DFT results

Compound	Space group	Case	Method	Remark	Result
trisilylamine adsorbed on fluorinated rutile TiO2(110), with 5.2 terminal F and 5.2 bridging F per nm²	-	coverage 0.87 per nm², intact	rev-vdW-DF2//r2SCAN+rVV10	not checked against measurements; the gap nearly closes, so it's sensitive to the cell and method; depends on the slab's thickness; the surface is metastable, as it has a lower form; at best metastable, as a reacted form is lower in r2SCAN+rVV10	adsorption energy (negative if bound) -0.37 eV
MgO	Fm-3m	Ni on Mg's site, charge +1, spin 1/2, about D4h symmetry	PBEsol on HSE06 geometries	-	net spin on all the Mg atoms 0.01 electrons; net spin on all the Ni atoms 0.73 electrons; net spin on all the O atoms 0.25 electrons
reaction TiCp2* + H* → Ti(Cp)* + CpH* on Si-terminated TiSi(210) (axes b < c < a)	-	-	rev-vdW-DF2	this method missed its lab check; the surface itself rearranges; the path may rise further; a lower minimum lies just before the saddle; only an estimate, as no saddle converged	activation barrier from the separately adsorbed reactants 1.44 eV
hexagonal La2O3	P-3m1	Co on La's site, charge +1, spin 5/2, about C3v symmetry, nucleus: La with 7 O at 2.32 to 2.72 Å, 3.35 Å from the atom with the most spin, mean of 3 alike	PBEsol on HSE06 geometries	hardly checked against measurements for such a metal; the isotropic part lacks core polarization	isotropic ¹³⁹La hyperfine coupling a 8.04 MHz; axial ¹³⁹La hyperfine coupling b (A∥ = a + 2b) 2.73 MHz
amorphous InGaZnO_x (In/Ga/Zn molar ratio 1/2/1)	-	Ga atom (bonded to 5 O; 3.73 Å from the defect) at an O vacancy with one H 3.9 Å away (charge -1; as H on metal; the missing O was bonded to 1 In and 2 Ga; the metals nearest to the vacant site are In at 1.4 Å, Ga at 1.7 Å, Zn at 2.2 Å, Ga at 2.8 Å and Zn at 3.6 Å)	HSE06 on r2SCAN geometries	such values missed their lab check; a learned potential made the glass; metals trap two of the electrons, and in HSE06 such forms are almost never as stable as charge +1	quadrupole coupling C_Q of ⁷¹Ga -17.3 MHz
aqueous hydrolytic cleavage of the Si–Si bond of SiH₃–SiH₃ by water, a molecular cluster model of silicon	-	no additional explicit H2O molecules, 1 mol/L etchant, direct route without an adduct	ωB97M-V/SMD//B3LYP-D4	this method missed its lab check; the change with temperature is unreliable	Gibbs energy barrier at 80 °C (largest rise from the reactants or any minimum reached first) 178.7 kJ/mol; log10 of the Eyring rate per bond in s⁻¹ (80 °C, in pure water) -13.6; Gibbs energy barrier at 160 °C (largest rise from the reactants or any minimum reached first) 185.3 kJ/mol; log10 of the Eyring rate per bond in s⁻¹ (160 °C, in pure water) -9.4
monoclinic hafnium dioxide	-	Lu dopant on a Hf site neighboring a Ti dopant on a Hf site, charge +1, spin 1, about C1 symmetry, nucleus: O with 1 Ti at 1.82 Å, 1 Hf at 2.20 Å and 1 Lu at 2.26 Å, 2.59 Å from the atom with the most spin	HSE06	-	principal ¹⁷O hyperfine value (smallest in size) -0.25 MHz; principal ¹⁷O hyperfine value (middle in size) 0.62 MHz; principal ¹⁷O hyperfine value (largest in size) -20.9 MHz; core-polarization part of the isotropic ¹⁷O hyperfine coupling 6.24 MHz
Q³ α-cristobalite SiO₂(101) surface (4.9 SiOH nm⁻²)	-	band of the O-H stretch of OH bonded to Si (one mode per cell) at the reacting site before the step Ta-O-H* + HfCl4 → Ta-O-HfCl3* + HCl (earlier: TaCl5 binds at O-H and loses Cl as HCl, then H2O replaces the grafted group's Cl with OH, releasing HCl (four times)), simulation cell of 1.6 nm²	PBEsol	not checked against measurements	infrared intensity (per cell, field normal to the surface) 2.1 km/mol
WF₆ adsorbed on AlN(101̄0) with one OH on each top Al and one H on each top N	-	non-dissociative adsorption, θ = 1.08 nm⁻²	r2SCAN+rVV10	not checked against measurements; partly dissociated, with a bond stretched by over 18%; the surface is metastable, as it has a lower form; at best metastable, as a reacted form is lower in r2SCAN+rVV10; a bond of the surface opens	adsorption energy (negative if bound) -1.37 eV
O-precovered Ru(0001) (0.25 ML, hcp sites, 2×2)	-	C atom (bonded to 3 H and Al) of intact adsorbed AlMeCl2, surface concentration Γ = 0.99 nm⁻²	r2SCAN+rVV10	-	bond length C-H 1.09 Å; bond length C-Al 1.92 Å; height above the adsorbate-free surface's top heavy atom 3.4 Å
reactant complex of the gas-phase protolysis Ir(Me-amd)(CO)2 + HI → IrI(CO)2 + HMe-amd	-	singlet; HMe-amd: N,N'-dimethylacetamidine, Me-amd: N,N'-dimethylacetamidinate	PW6B95-D3(BJ)//ωB97X-D3(BJ)	not checked against measurements	enthalpy at 298 K relative to the separated reactants -43.0 kJ/mol
cobalt monosilicide	No. 198	V_Si–He complex, He with 7 Co and 6 Si neighbors	r²SCAN	-	shortest He-Co distance 2.37 Å; shortest He-Si distance 2.62 Å; distance of He from the nearest ideal Si site (a vacated one) 0.02 Å
clean InN(0001)-2×2 with In adatoms	-	reaction PH3(g) → PH2* + H* (dissociative adsorption; PH2 goes to the In rest atom and H to the In adatom) at an adatom and the nearest rest atom (bare In and bare In), 1.30 nm² cell	RPBE//r2SCAN+rVV10	r2SCAN+rVV10 missed its lab check on barriers; its electronic state is in doubt; the surface has already gained unpaired spins	activation barrier (from the adsorbed state) 0.72 eV
amorphous In-Ga-Zn oxide (In:Ga:Zn = 2:1:3)	-	O atom (bonded to 3 In and 1 Zn; 3.37 Å from the defect) at an O vacancy (charge +2; the missing O was bonded to 2 In and 1 Zn; nearest metals In at 2.3 Å, In at 2.5 Å, Zn at 2.8 Å, Ga at 2.9 Å and Ga at 3.0 Å)	r²SCAN	not checked against measurements; a learned potential made the glass; without the cell's charged background, about 0.2 eV higher per unit of positive charge; with the core hole its sign may differ	initial-state O 1s binding-energy shift (relative to its element's mean in the defect-free film) 0.01 eV; initial-state O 1s binding-energy shift (relative to the same atom without the defect) 0.05 eV
atomic I adsorbed on Si-terminated MnP-type RhSi(011) (axes b < a < c) precovered with 4.4 PF3 per nm²	-	A = 1.58 nm²	RPBE//rev-vdW-DF2	the same calculation in rev-vdW-DF2 missed its lab check on clean surfaces	adsorption energy (negative if bound) -1.34 eV; change in adsorption energy from the clean surface (positive if weaker) 0.57 eV
single tungsten adatom on Cu(111) whose surface layer is a quarter Ge	-	-	transition-state theory on PBEsol	not checked against measurements; the adatom is metastable, as it's lower once it enters or rearranges the surface; functionals disagree on its spin; the added element's arrangement is assumed; the prefactor is assumed, and may be tenfold off; only a scale, as the barrier is under 3 kT	rate per path of hopping in the easiest direction (100 °C) 6.7e+11 s⁻¹; rate per path of hopping in the easiest direction (250 °C) 1.9e+12 s⁻¹; rate per path of hopping in the easiest direction (400 °C) 3.6e+12 s⁻¹